Calculated properties

Task: estimate the PBEsol+DMFT result for RuMoNb<sub>2</sub> (space group Fm-3m).
Answer: largest lasting moment of a d shell in the paramagnet 0.082 μB, largest instantaneous moment of a d shell 1.715 μB and mass enhancement of the quasiparticles 1.100

Q: What does PBEsol+DMFT give for Ga<sub>2</sub>InFe<sub>6</sub>Ti<sub>3</sub> (space group Immm)?
A: The largest lasting moment of a d shell in the paramagnet is 0.546 μB, the largest instantaneous moment of a d shell is 1.794 μB and the mass enhancement of the quasiparticles is 1.620.

Task: estimate the PBEsol+DMFT result for Fe<sub>2</sub>BaSbAs (space group I4mm) (lattice parameters set to BaMn<sub>2</sub>SbAs values).
Answer: largest lasting moment of a d shell in the paramagnet 0.823 μB, largest instantaneous moment of a d shell 1.954 μB and mass enhancement of the quasiparticles 2.014

Q: What does PBEsol+DMFT give for WHfV<sub>2</sub>S<sub>8</sub> (space group Pmm2) (lattice parameters set to V<sub>2</sub>TiWS<sub>8</sub> values)?
A: The largest lasting moment of a d shell in the paramagnet is 0.711 μB, the largest instantaneous moment of a d shell is 1.859 μB and the mass enhancement of the quasiparticles is 1.521.

Q: What does PBEsol+DMFT give for CrCo2GaC (space group P4/mmm)?
A: The largest lasting moment of a d shell in the paramagnet is 1.126 μB and the largest instantaneous moment of a d shell is 2.205 μB.

Q: What does PBEsol+DMFT give for TaWV2S8 (space group Pmm2) (+1.6% biaxial strain in the (010) plane)?
A: The largest lasting moment of a d shell in the paramagnet is 0.868 μB, the largest instantaneous moment of a d shell is 1.940 μB and the mass enhancement of the quasiparticles is 1.591.

Q: What does PBEsol+DMFT give for CrLuY<sub>2</sub>O (space group P4/mmm) (P = 15 GPa)?
A: The largest lasting moment of a d shell in the paramagnet is 4.108 μB and the largest instantaneous moment of a d shell is 4.247 μB.

Q: What does PBEsol+DMFT give for TiTaMnNi (space group F-43m)?
A: The largest lasting moment of a d shell in the paramagnet is 0.149 μB, the largest instantaneous moment of a d shell is 1.815 μB and the mass enhancement of the quasiparticles is 1.245.

Q: What does PBEsol+DMFT give for BiNi<sub>6</sub>Sb (space group Cmmm)?
A: The largest lasting moment of a d shell in the paramagnet is 0.118 μB, the largest instantaneous moment of a d shell is 0.965 μB and the mass enhancement of the quasiparticles is 1.513.

Q: What does PBEsol+DMFT give for Rh<sub>4</sub>Fe (space group I4/m) (remark: not the ground state)?
A: The largest lasting moment of a d shell in the paramagnet is 2.531 μB and the largest instantaneous moment of a d shell is 2.811 μB.

Task: estimate the PBEsol+DMFT result for SnNi<sub>3</sub>N (space group Pm-3m) (-3% (111) biaxial strain).
Answer: largest lasting moment of a d shell in the paramagnet 0.070 μB, largest instantaneous moment of a d shell 1.012 μB and mass enhancement of the quasiparticles 1.290

Task: estimate the PBEsol+DMFT result for ilmenite-type sodium manganese trichloride.
Answer: largest lasting moment of a d shell in the paramagnet 4.880 μB and largest instantaneous moment of a d shell 4.892 μB

Q: What does PBEsol+DMFT give for FeCaOS (space group P2<sub>1</sub>) (+1.2% (100) biaxial strain)?
A: The largest lasting moment of a d shell in the paramagnet is 3.795 μB and the largest instantaneous moment of a d shell is 3.824 μB.

Task: estimate the PBEsol+DMFT result for half-Heusler SnPdTi.
Answer: largest lasting moment of a d shell in the paramagnet 0.000 μB and largest instantaneous moment of a d shell 1.638 μB

Q: What does PBEsol+DMFT give for NbTi3CN3 (space group P3m1)?
A: The largest lasting moment of a d shell in the paramagnet is 0.214 μB, the largest instantaneous moment of a d shell is 1.631 μB and the mass enhancement of the quasiparticles is 1.233.

Task: estimate the PBEsol+DMFT result for karelianite (vanadium trioxide) (-3.6% (10-10) biaxial strain).
Answer: largest lasting moment of a d shell in the paramagnet 1.557 μB, largest instantaneous moment of a d shell 2.033 μB and mass enhancement of the quasiparticles 4.566

Task: estimate the PBEsol+DMFT result for Ni<sub>2</sub>Pt<sub>7</sub> (space group P-31m) (+2.4% (11-20) biaxial strain, out-of-plane dimension fixed).
Answer: largest lasting moment of a d shell in the paramagnet 0.633 μB, largest instantaneous moment of a d shell 1.071 μB and mass enhancement of the quasiparticles 1.586

Task: estimate the PBEsol+DMFT result for B2 TiCo (space group Pm-3m).
Answer: largest lasting moment of a d shell in the paramagnet 0.484 μB, largest instantaneous moment of a d shell 1.626 μB and mass enhancement of the quasiparticles 1.707

Q: What does PBEsol+DMFT give for FeLaBaO<sub>4</sub> (space group I4mm)?
A: The largest lasting moment of a d shell in the paramagnet is 4.632 μB and the largest instantaneous moment of a d shell is 4.665 μB.

Task: estimate the PBEsol+DMFT result for TiZrTe<sub>4</sub> (space group P2/m) (-3% [001] uniaxial strain).
Answer: largest lasting moment of a d shell in the paramagnet 0.146 μB, largest instantaneous moment of a d shell 1.545 μB and mass enhancement of the quasiparticles 1.095

Q: What does PBEsol+DMFT give for GaTiSc<sub>2</sub>O (space group P4/mmm)?
A: The largest lasting moment of a d shell in the paramagnet is 0.460 μB, the largest instantaneous moment of a d shell is 1.669 μB and the mass enhancement of the quasiparticles is 1.355.

Q: What does PBEsol+DMFT give for MoGeO<sub>2</sub> (space group C2/m)?
A: The largest lasting moment of a d shell in the paramagnet is 0.141 μB, the largest instantaneous moment of a d shell is 1.658 μB and the mass enhancement of the quasiparticles is 1.154.

Task: estimate the PBEsol+DMFT result for Ba3FeBi2O9 (space group P-3m1).
Answer: largest lasting moment of a d shell in the paramagnet 4.451 μB and largest instantaneous moment of a d shell 4.516 μB

Q: What does PBEsol+DMFT give for CoFI (space group P2<sub>1</sub>/m)?
A: The largest lasting moment of a d shell in the paramagnet is 2.921 μB and the largest instantaneous moment of a d shell is 2.936 μB.

Q: What does PBEsol+DMFT give for SnNi<sub>5</sub> (space group Cmmm)?
A: The largest lasting moment of a d shell in the paramagnet is 0.201 μB, the largest instantaneous moment of a d shell is 1.015 μB and the mass enhancement of the quasiparticles is 1.841.

Q: What does PBEsol+DMFT give for SrCuCrAs2 (space group F222)?
A: The largest lasting moment of a d shell in the paramagnet is 3.120 μB and the largest instantaneous moment of a d shell is 3.485 μB.

Q: What does PBEsol+DMFT give for Sc3Pd2Cu (space group P4/mmm)?
A: The largest lasting moment of a d shell in the paramagnet is 0.006 μB, the largest instantaneous moment of a d shell is 0.738 μB and the mass enhancement of the quasiparticles is 1.003.

Q: What does PBEsol+DMFT give for Zn<sub>3</sub>Ag<sub>2</sub>Ni (space group P4/mmm)?
A: The largest lasting moment of a d shell in the paramagnet is 0.073 μB, the largest instantaneous moment of a d shell is 0.887 μB and the mass enhancement of the quasiparticles is 1.138.

Q: What does PBEsol+DMFT give for Pt<sub>2</sub>NbMg (space group P4/mmm)?
A: The largest lasting moment of a d shell in the paramagnet is 0.108 μB, the largest instantaneous moment of a d shell is 1.733 μB and the mass enhancement of the quasiparticles is 1.076.

Task: estimate the PBEsol+DMFT result for NbVP<sub>2</sub> (space group Pmc2<sub>1</sub>) (lattice parameters set to VWP<sub>2</sub> values).
Answer: largest lasting moment of a d shell in the paramagnet 0.192 μB, largest instantaneous moment of a d shell 1.845 μB and mass enhancement of the quasiparticles 1.192

Q: What does PBEsol+DMFT give for InV<sub>2</sub> (space group I4/mmm)?
A: The largest lasting moment of a d shell in the paramagnet is 0.282 μB, the largest instantaneous moment of a d shell is 1.942 μB and the mass enhancement of the quasiparticles is 1.385.

Task: estimate the PBEsol+DMFT result for AlCo<sub>3</sub> (space group Fm-3m).
Answer: largest lasting moment of a d shell in the paramagnet 1.585 μB, largest instantaneous moment of a d shell 1.866 μB and mass enhancement of the quasiparticles 5.089